Calculated properties

bare RuAl(110), B atom (in B2H4; bonded to 3 H and B, and to Ru of the surface) of reacted B2H6 (split into B2H4 (on Ru) and 2 × H (on Ru)), coverage 1.00 per nm²
functional: PBEsol ΔSCF on r²SCAN+rVV10 geometries
remark: its lab check passed, but had no case like this; other products may be lower
B 1s core-level binding energy relative to EF (calibrated against one experimental peak): 188.45 eV

(2×2)-O_hcp/Ru(0001) at θ_O = 0.25, B atom (bonded to 4 H and B, and to Ru of the surface) of intact adsorbed B2H6, adsorbate coverage of 0.99 per nm²
functional: r²SCAN ΔSCF on r²SCAN+rVV10 geometries
remark: its lab check passed, but had no case like this; at best metastable, as a reacted form is lower
B 1s core-level binding energy relative to EF (calibrated against one experimental peak): 189.78 eV

amorphous SiO2 with 4.1 Si-CH3 groups/nm², B atom (in BCl2; bonded to 2 Cl, and to C of the surface) of reacted BCl3 (split into CH3BCl2 (with CH3 from the slab, with no bond to the surface) and Cl (on Si)), adsorbate coverage of 0.69 per nm²
functional: HSE06 ΔSCF on r²SCAN+rVV10 geometries
remark: its lab check passed, but had no case like this; one small patch, and a learned potential made the glass; other products may be lower
BE(B 1s) relative to E_vac of the surface prior to adsorption (single-line experimental calibration): 197.67 eV

(0001)-oriented β-Si3N4 with surface concentrations of 6.0 × 10¹⁴ NH2/cm² and 6.0 × 10¹⁴ NH/cm², B atom (bonded to 3 C, and to N of the surface) of intact adsorbed BMe3, adsorbate coverage of 0.67 per nm²
functional: r²SCAN ΔSCF on r²SCAN+rVV10 geometries
remark: its lab check passed, but had no case like this
BE(B 1s) relative to E_vac of the surface prior to adsorption (single-line experimental calibration): 192.22 eV

hydroxylated monoclinic ZrO2(-111) surface (4.5 bridging OH/nm²), B atom (in B2H6; bonded to 4 H, and to Zr of the surface) of reacted B2H6 (rearranged), adsorbate coverage of 0.75 per nm²
functional: PBEsol ΔSCF on r²SCAN+rVV10 geometries
remark: its lab check passed, but had no case like this; other products may be lower
BE(B 1s) relative to E_vac of the surface prior to adsorption (single-line experimental calibration): 193.58 eV

Si(100)-(2×1):H with H–Si–Si–H dimers, B atom (in B2H5; bonded to 3 H and B, and to Si of the surface) of the adsorbed product of the step Si-H* + B2H6 → Si-B2H5* + H2, adsorbate coverage of 0.85 per nm²
functional: HSE06 ΔSCF on r²SCAN+rVV10 geometries
remark: its lab check passed, but had no case like this; the product may have lower forms; less sure, as electrons probably drifted into a level that the hole pulls down
BE(B 1s) relative to E_vac of the surface prior to adsorption (single-line experimental calibration): 194.51 eV

hydroxylated alpha-phase Al2O3 (0001) with 15.3 × 10¹⁴ bridging OH groups per cm², B atom (bonded to 3 Br, and to O of the surface) of intact adsorbed BBr3, adsorbate coverage of 0.73 per nm²
functional: PBEsol ΔSCF on r²SCAN+rVV10 geometries
remark: its lab check passed, but had no case like this; a bond of the surface opens
BE(B 1s) relative to E_vac of the surface prior to adsorption (single-line experimental calibration): 197.01 eV

TiN(111) with a complete O monolayer at the would-be N positions and 1/3 ML of H bound to O, B atom (bonded to 3 Cl, and to O of the surface) of intact adsorbed BCl3, adsorbate coverage of 1.08 per nm²
functional: RPBE ΔSCF on r²SCAN+rVV10 geometries
remark: its lab check passed, but had no case like this; an idealized termination
B 1s core-level binding energy relative to EF (calibrated against one experimental peak): 193.15 eV

bare W(110), B atom (in BCl; bonded to Cl, and to 4 W of the surface) of reacted BCl3 (split into BCl (on W) and 2 × Cl (on W)), coverage 0.88 per nm²
functional: PBEsol ΔSCF on r²SCAN+rVV10 geometries
remark: its lab check passed, but had no case like this; other products may be lower
B 1s core-level binding energy relative to EF (calibrated against one experimental peak): 188.72 eV

pristine AlN (10-10) facet, B atom (in BCl2; bonded to 2 Cl, and to N of the surface) of reacted BCl3 (split into BCl2 (on Al and N) and Cl (on Al)), adsorbate coverage of 1.08 per nm²
functional: HSE06 ΔSCF on r²SCAN+rVV10 geometries
remark: its lab check passed, but had no case like this; other products may be lower; less sure, as electrons probably drifted into a level that the hole pulls down
BE(B 1s) relative to E_vac of the surface prior to adsorption (single-line experimental calibration): 198.09 eV

gaseous triisopropoxyborane (B(OiPr)3), B atom (bonded to 3 O), free molecule
functional: RPBE ΔSCF on r²SCAN+rVV10 geometries
B 1s XPS binding energy on the vacuum scale with single-line experimental calibration: 197.41 eV
XPS chemical shift of B 1s vs. B bonded to 3 Cl in BCl3(g): -2.57 eV

gaseous borazine, B atom (bonded to H and 2 N; one of 3 alike), isolated molecule
functional: RPBE ΔSCF on r²SCAN+rVV10 geometries
B 1s XPS binding energy on the vacuum scale with single-line experimental calibration: 196.30 eV
XPS chemical shift of B 1s vs. B bonded to 3 Cl in BCl3(g): -3.68 eV

gaseous trimethylborane (BMe3), B atom (bonded to 3 C), free molecule
functional: RPBE ΔSCF on r²SCAN+rVV10 geometries
B 1s XPS binding energy on the vacuum scale with single-line experimental calibration: 196.17 eV
XPS chemical shift of B 1s vs. B bonded to 3 Cl in BCl3(g): -3.81 eV

gaseous boron trifluoride (BF3), B atom (bonded to 3 F), free molecule
functional: RPBE ΔSCF on r²SCAN+rVV10 geometries
B 1s XPS binding energy on the vacuum scale with single-line experimental calibration: 202.77 eV
XPS chemical shift of B 1s vs. B bonded to 3 Cl in BCl3(g): 2.79 eV

bare Cu(111), B atom (bonded to 3 Cl, and to 3 Cu of the surface) of intact adsorbed BCl3, coverage 1.14 per nm²
functional: PBEsol ΔSCF on r²SCAN+rVV10 geometries
remark: its lab check passed, but had no case like this
B 1s core-level binding energy relative to EF (calibrated against one experimental peak): 191.71 eV

gaseous boron tribromide (BBr3), B atom (bonded to 3 Br), free molecule
functional: HSE06 ΔSCF on r²SCAN+rVV10 geometries
B 1s XPS binding energy on the vacuum scale with single-line experimental calibration: 199.30 eV
XPS chemical shift of B 1s vs. B bonded to 3 Cl in BCl3(g): -0.68 eV

pristine C54 TiSi2(001), B atom (bonded to 3 Cl, and to Si of the surface) of intact adsorbed BCl3, adsorbate coverage of 0.64 per nm²
functional: RPBE ΔSCF on r²SCAN+rVV10 geometries
remark: its lab check passed, but had no case like this; the thin slab distorts; the surface is metastable, as it has a lower form
B 1s core-level binding energy relative to EF (calibrated against one experimental peak): 191.76 eV

bare Ir(111), B atom (bonded to 3 Cl, and to Ir of the surface) of intact adsorbed BCl3, coverage 0.98 per nm²
functional: RPBE ΔSCF on r²SCAN+rVV10 geometries
remark: its lab check passed, but had no case like this; at best metastable, as a reacted form is lower
B 1s core-level binding energy relative to EF (calibrated against one experimental peak): 191.11 eV

gaseous borane (BH3), B atom (bonded to 3 H), isolated molecule
functional: RPBE ΔSCF on r²SCAN+rVV10 geometries
B 1s XPS binding energy on the vacuum scale with single-line experimental calibration: 198.22 eV
XPS chemical shift of B 1s vs. B bonded to 3 Cl in BCl3(g): -1.76 eV

a-InGaZnO4 with OH coverage of 6.9 nm⁻², B atom (in B2H5; bonded to 4 H and B) of reacted B2H6 (split into B2H5 (on O) and H (on Ga)), adsorbate coverage of 0.86 per nm²
functional: PBEsol ΔSCF on r²SCAN+rVV10 geometries
remark: its lab check passed, but had no case like this; one small patch, and a learned potential made the glass; the surface is metastable, as it has a lower form; other products may be lower
BE(B 1s) relative to E_vac of the surface prior to adsorption (single-line experimental calibration): 194.84 eV

a-HfO2 with OH coverage of 6.7 nm⁻², B atom (bonded to 3 Cl, and to O of the surface) of intact adsorbed BCl3, adsorbate coverage of 0.84 per nm²
functional: HSE06 ΔSCF on r²SCAN+rVV10 geometries
remark: its lab check passed, but had no case like this; one small patch, and a learned potential made the glass; a bond of the surface opens
BE(B 1s) relative to E_vac of the surface prior to adsorption (single-line experimental calibration): 197.38 eV

Mo(110), with half a layer of O in threefold hollows (2×1), B atom (in BH2; bonded to 2 H, and to O of the surface) of reacted B2H6 (split into B2H5 (on Mo and O) and H (on Mo)), coverage 0.89 per nm²
functional: PBEsol ΔSCF on r²SCAN+rVV10 geometries
remark: its lab check passed, but had no case like this; other products may be lower
B 1s core-level binding energy relative to EF (calibrated against one experimental peak): 189.90 eV

adsorbate-free Rh(111), B atom (bonded to 3 C, and to 3 Rh of the surface) of intact adsorbed BMe3, adsorbate coverage of 1.01 per nm²
functional: r²SCAN ΔSCF on r²SCAN+rVV10 geometries
remark: its lab check passed, but had no case like this
B 1s core-level binding energy relative to EF (calibrated against one experimental peak): 188.74 eV

gaseous triethylborane (BEt3), B atom (bonded to 3 C), isolated molecule
functional: r²SCAN ΔSCF on r²SCAN+rVV10 geometries
B 1s XPS binding energy on the vacuum scale with single-line experimental calibration: 195.32 eV
XPS chemical shift of B 1s vs. B bonded to 3 Cl in BCl3(g): -4.66 eV
initial-state contribution to the B 1s core-level shift relative to B bonded to 3 Cl in gas-phase BCl3: -4.98 eV
screening contribution to the B 1s binding energy shift with respect to B bound to 3 Cl atoms in gaseous BCl3: 0.32 eV